Computed values

| compound | space group | system | functional | remark | result |
|---|---|---|---|---|---|
| second transition state in the aqueous oxidation of the Si-As bond of SiF3-AsH2 (a cluster model of arsenic-doped silicon) by HO2⁻ | - | 3 further explicit waters, etchant at 1 mol/L, multistep oxidation; at this point: As-O forms, Si-As breaks, O-O breaks and H transfer | ωB97M-V/SMD//B3LYP-D4 | - | Wiberg bond order between the central Si and the leaving As 0.59; charge of the central Si in Knizia's intrinsic atomic orbital scheme 1.84 e; IAO atomic charge on the departing As atom -0.17 e |
| clean Ni(111) slab | - | etch step SF6(g) → 3 F (each on 1 Ni) + SF3 (near the surface, with no covalent bond to it), where the SF3 is held as a cation (SF6 breaking its S-F bond), cell area 0.83 nm² | transition-state theory on RPBE//r2SCAN+rVV10 | not checked against measurements | log10 of the reaction rate per free site (s⁻¹) from the gas at 1 Torr and 25 °C -9.7; log10 of the reaction rate per free site (s⁻¹) from the gas at 1 Torr and 250 °C -3.9; log10 of the reaction rate per free site (s⁻¹) from the gas at 1 Torr and 600 °C -0.5 |
| 4H-SiC | - | (As_Si–Cl_C) defect complex, 4H host, defect with charge 0 and Cs point-group symmetry | HSE06 at r2SCAN's lattice | - | average distance between the defect Cl atom and 2 neighboring Si atoms 2.189 angstrom |
| NiAl | Pm-3m | free-standing 1.94 nm diameter [110] nanowire, 102 atoms per repeat, as Al51Ni51 | r2SCAN meta-GGA | not checked against measurements | energy per atom relative to the bulk crystal at 0 K 0.342 eV per atom; excess energy normalized by the nominal surface area at 0 K 2.27 J/m2 |
| rutile TiO2 supercell of 12 formula units with 3 Ti replaced by B and another 1 B added interstitially | - | space group P1, lowest-energy configuration sampled, fully relaxed at zero pressure, a ≤ b in the parent rutile frame | PBEsol on r2SCAN+rVV10 geometries | not checked against measurements; the rutile cell is partly reconstructed; the rutile cell can't hold a distortion that may lower it | average Born effective charge of Ti along the a axis 5.60 e; mean Born charge of titanium in the b direction 5.42 e; mean cc component of the Born effective charge tensor of Ti 6.21 e; average Born effective charge of B along the a axis 3.02 e; mean Born charge of boron in the b direction 1.74 e; mean cc component of the Born effective charge tensor of B 3.96 e |
| Y/Nb co-doped tetragonal HfO2 (P42/nmc) with 6.25% Y and 6.25% Nb on the cation sites | - | lattice-matched to the polar phase's (001) plane under 0% biaxial strain, own minimum-energy orientation, cation disorder from a single Hf28Y2Nb2O64 SQS | DFT (PBEsol) | the same calculation in r2SCAN+rVV10 missed its lab check | relative energy with respect to the ferroelectric Pca2_1 film 52.2 meV per formula unit |
| vacuum-separated Hf0.5Zr0.5O2 (110) slab containing 8 cation planes and constructed from the non-centrosymmetric orthorhombic structure (space group Pca2_1) | - | polarization along c, alternating Hf/Zr cation planes, 37 Å² surface cell with 1 O added per face in a peroxo configuration | r2SCAN+rVV10 | not checked against measurements | interlayer relaxation between cation layers 1 and 2 relative to the bulk (numbered from the surface, averaged over both faces) -8.2 %; interlayer relaxation between cation layers 2 and 3 relative to the bulk (numbered from the surface, averaged over both faces) 3.2 %; interlayer relaxation between cation layers 3 and 4 relative to the bulk (numbered from the surface, averaged over both faces) -1.2 %; interlayer relaxation between cation layers 4 and 5 relative to the bulk (numbered from the surface, averaged over both faces) 0.6 % |
| bixbyite In2O3 | - | (Mo_In–Si_In) defect complex, charge +2, C1 symmetry, local vibrational mode: the 3rd highest of 4 found about its light atoms | HSE06 at r2SCAN's lattice | its lab check passed, but had no case like this | ω_harm 746 cm^-1 |
| rhombohedral LaAlO3 | - | point defect Co_Al, most stable configuration of each charge state | DD-r2SCAN | rough, as the host's stress is far from linear; a doubtful electronic state; not checked against measurements | pressure coefficient of the (+1/0) transition level relative to the valence band maximum 9 meV/GPa; rate of change with pressure of EC − ET for the (+1/0) level -17 meV/GPa |
| one Se atom on free-standing monolayer h-BN with a four-atom hole (one N and its three neighbours) whose 6 rim atoms each carry one H | - | at the transition state for passing through | HSE06-D3(BJ) on r2SCAN+rVV10 geometries | - | calculated zone-center energy gap in a periodic sheet of 74 atoms 3.32 eV |
| the reaction Al(CH3)F* → Al(CH3)* + F* on Pt(111) | - | - | optB88-vdW//rev-vdW-DF2 | this method puts whole depositions too far uphill; a bond is so stretched that an adsorbate may be little more than its pieces | reaction energy for separately adsorbed reactants and products 1.89 eV |
| solid Hf(C8H16NO)4 (C8H16NO has SMILES CC(C)N=C([O-])C(C)(C)C) | - | molecular crystal, space group Cc, 2 formula units per primitive cell, hypothetical packing copied from the Zr analogue | r2SCAN+rVV10//rev-vdW-DF2 | the same calculation in rev-vdW-DF2 missed its lab check on differences between like compounds; melting and decomposition are ignored | log10 vapour pressure (Pa) at 25 °C -10.3; log10 vapour pressure (Pa) at 200 °C 0.1; log10 vapour pressure (Pa) at 250 °C 1.8; log10 vapour pressure (Pa) at 300 °C 3.2; sublimation temperature at 1 Torr vapor pressure 534 K |
| CoSi | P213, no. 198 | freestanding 0.62 nm thick membrane with (110) surface orientation, made, 12-layer slab, both surfaces Si-terminated, cut 0.58 Å above the underlying Co/Si layer, ordered F overlayer at 3.7 atoms/nm² on the upper surface only | RPBE on rescaled r2SCAN geometries | not checked against measurements | energy of adsorption per fluorine atom from 1/2 F2, negative when bound, neglecting zero-point vibrations -3.58 eV |
| lithium interstitial in amorphous TiSi2O6 | - | charge q = +1, average of all cells | HSE06 on r2SCAN geometries | not checked against measurements; a learned potential made the glass | effective migration barrier over 10 Å, measured from the lowest site 0.82 eV |
| NH2/H-terminated GaN(10-10) (one NH2 per surface Ga, one H per surface N) | - | reaction NH2* + HCOOH → O2CH* + NH3 (surface group's replacement), simulation cell of area 0.99 nm² | rev-vdW-DF2//r2SCAN+rVV10 | not checked against measurements; a barrierless path may exist; a higher saddle may lie on the way; the saddle covers only a later part of the step | E_act, referenced to the start of the path 0.91 eV; TS energy relative to isolated reactants -0.32 eV |
| Si dangling bond back-bonded to two Si and one O near the HfO2/Si(001) interface | - | 0.4 Å into the Si from interface 1, the upper (001) face of Si against HfO2, total charge 0, reaction: Si-H + H2O → Si-OH + H2 | r2SCAN+rVV10 + transition-state theory with a kT/h prefactor | one path at one site in one model; more than one step, with one saddle converged; the reactants have a lower arrangement; the start differs between HSE06 and r2SCAN; not checked against measurements | log10 of the forward rate constant (s⁻¹) from the ZPE-corrected barrier at 125 °C 2.4; log10 of the forward rate constant (s⁻¹) from the ZPE-corrected barrier at 400 °C 6.9 |
| O interstitial in an amorphous In-Zn mixed oxide (In:Zn = 5:1 by moles of metal) | - | site hosting a peroxo group at defect charge 0, one O bound to two In (2.13, 2.21 Å) and the other to three In (2.14, 2.33, 2.63 Å) | r2SCAN meta-GGA | a learned potential made the glass; not checked against measurements, and a related check on crystals missed; a single hole may be bound too weakly; one site in one model; includes a lasting rearrangement of the glass | U_eff -0.52 eV |
| hydroxylated α-cristobalite SiO2(101) (single silanols, 4.9 OH/nm²) | - | band of the bend of OH bonded to Hf and Si (the lower in wavenumber of 2 such; one mode per cell) at the reacting site before the step Hf-O-H* + InMe3 → Hf-O-InMe2* + CH4 (earlier: HfCl4 binds at O-H and loses Cl as HCl, then H2O replaces the grafted group's Cl with OH, releasing HCl (three times)), simulation cell of 1.6 nm² | r2SCAN+rVV10 | less sure, as it couples to atoms that were held | portion of the band attributable to the stated motion 63 % |
| β-Si3N4(0001) with 6.0 OH and 6.0 NH per nm² | - | etch step (*N)2Si(OH)2 + H2O(g) + H2O(g) → (*N)Si(OH)3 + *NH + H2O(g) (H2O breaking the Si-N back bond, with a second H2O as the proton's relay; once the site has reacted with 1 H2O; the site also has a dative bond to *NH2), 1.50 nm² cell | HSE06-D3(BJ)//r2SCAN+rVV10 | one edge is a state of the slab's back; the saddle covers only part of the step; the surface is metastable, as it has a lower form | calculated gap between the highest occupied and lowest unoccupied levels of the thin slab at the TS, including surface states 5.01 eV |
| Si2CN4 | Aea2, no. 41 | point defect Ru_i | HSE06 hybrid DFT | a lower state may be missing; a charge may not be stable; the carriers may be the host's own; this method missed its lab check | highest stable defect charge state 3 e |
| reaction of F⁻ with SiF3-CH2NH2 in water that breaks the Si-C bond (cluster model of an as-made or post-plasma low-k film) | - | 3 additional explicit water molecules, 1 M etchant, associative mechanism | PBE0-D3(BJ)/SMD//B3LYP-D4 | this method missed its lab check; no saddle was found, so a constrained structure stands in for it | ΔG_TS1 referenced to the separate reactants (Si–O bond making and H transfer, T = 25 °C) 42.5 kJ mol⁻¹ |
| wet-etch cleavage of the Si–O linkage of the Si cluster SiH2(SiH3)–OH by water in aqueous medium | - | associative mechanism, in pure water, 3 extra water molecules treated explicitly | PBE0-D3(BJ)/SMD//B3LYP-D4 | this method missed its lab check | ΔG of the reactant complex vs. separated reactants (25 °C) 11.0 kJ mol⁻¹; Gibbs free energy change for forming the intermediate adduct from the separated reactants at 25 °C 88.3 kJ mol⁻¹; G(product complex) − G(separated reactants) at 25 °C 9.4 kJ mol⁻¹ |
| amorphous In-Zn-O with In:Zn = 2:1 | - | O atom (bonded to 3 In and 1 Zn; 3.99 Å from the defect) at interstitial H (charge -1; as H on metal; nearest metals In at 1.9 Å, In at 2.0 Å, In at 2.2 Å, In at 3.0 Å and Zn at 3.3 Å) | r2SCAN meta-GGA | not checked against measurements; a learned potential made the glass; usually not the lowest form at this charge; includes a lasting rearrangement of the glass; without the cell's charged background, about 0.2 eV higher per unit of positive charge; with the core hole its sign may differ | ΔEB(O 1s, initial state) with respect to the pristine-film O average -0.36 eV; initial-state O 1s core-level binding energy shift relative to the same atom in the defect-free structure 0.14 eV |
| WBr5(ads) → WBr4(ads) + Br(ads) on WSi2(112) (tetragonal, Si termination, H precoverage 7.2 nm⁻²) | - | A = 1.24 nm² | harmonic transition-state theory on rev-vdW-DF2 | this method missed its lab check on clean surfaces' barriers; the layer rearranges into a higher form than its reference, and a lower one may exist; may be too fast, as any rise to the separated fragments isn't counted | 200 °C forward rate constant, log10(k/s⁻¹) 12.6; 300 °C forward rate constant, log10(k/s⁻¹) 12.6; 400 °C forward rate constant, log10(k/s⁻¹) 12.5 |